- Mg$_{2}$N$_{3}$Sb (space group Imm2, orthorhombic), temperature: 300: r²SCAN r2SCAN BTE lattice thermal conductivity along c at 300 K 46.10 W m-1 K-1
- Ta2Fe4ZnSi (space group P4/mmm), temperature: 300: r2SCAN+rVV10 r2SCAN BTE lattice thermal conductivity along c at 300 K 19.08 W m-1 K-1
- AlMoO4 (space group C2/m), temperature: 300: r²SCAN r2SCAN BTE lattice thermal conductivity along c at 300 K 22.96 W m-1 K-1
- Al$_{6}$Be$_{6}$C$_{3}$S$_{4}$Se$_{5}$ (space group P$\bar{4}$m2, tetragonal), temperature: 300: r²SCAN r2SCAN BTE lattice thermal conductivity along c at 300 K 19.43 W m-1 K-1, lattice thermal conductivity enhancement on isotopic purification at 300 K (r2SCAN) 26.1 %